First-principles data

Interstitial O in β-Si3N4 (P63/m) (net spin 0 μB at charge 0 and 1 μB at charge -1) was studied in r2SCAN (remark: one charge is never the lowest (negative U); such values missed their lab check), where its effective phonon energy ħΩ in charge state 0, along the 0/-1 configuration coordinate equals 86 meV and its effective phonon energy ħΩ in charge state -1, along the 0/-1 configuration coordinate equals 55 meV.
Sodium on the hafnium site in monoclinic HfO2 (P2_1/c) (total spin moment of 1 μB in the 0 charge state and 0 μB in the -1 charge state, with a metastable structure in the 0 charge state) was studied in DD-r2SCAN (remark: such values missed their lab check), where its effective phonon energy ħΩ in charge state 0, along the 0/-1 configuration coordinate equals 29 meV, its Franck–Condon relaxation energy in charge state -1 after a vertical transition from charge state 0 equals 1.52 eV, its Huang-Rhys parameter for charge state -1, from the relaxed geometry of charge state 0 equals 41, its effective phonon energy ħΩ in charge state -1, along the 0/-1 configuration coordinate equals 33 meV and its FWHM at 0 K of the luminescence from electron capture by a centre of charge 0 equals 0.57 eV.
Within HSE06, boron on the gallium site in GaN (spin-polarized, total moment 1 μB at charge state +1 and 0 μB at charge state 0) (remark: such values missed their lab check) is found to have an effective phonon energy ħΩ in charge state +1, along the +1/0 configuration coordinate of 36 meV, a Franck–Condon relaxation energy in charge state 0 after a vertical transition from charge state +1 of 1.37 eV, a Huang-Rhys parameter for charge state 0, from the relaxed geometry of charge state +1 of 23, an effective phonon energy ħΩ in charge state 0, along the +1/0 configuration coordinate of 56 meV and a FWHM at 0 K of the luminescence from electron capture by a centre of charge +1 of 0.38 eV.
Beryllium on a lattice site in Si (spin-polarized, total moment 1 μB at charge state -1 and 0 μB at charge state -2) was studied in DD-r2SCAN (remark: such values missed their lab check), where its effective phonon energy ħΩ in charge state -1, along the -1/-2 configuration coordinate equals 28 meV, its Franck–Condon relaxation energy in charge state -2 after a vertical transition from charge state -1 equals 0.14 eV, its Huang-Rhys parameter for charge state -2, from the relaxed geometry of charge state -1 equals 3.9, its effective phonon energy ħΩ in charge state -2, along the -1/-2 configuration coordinate equals 36 meV and its FWHM at 0 K of the luminescence from electron capture by a centre of charge -1 equals 0.17 eV.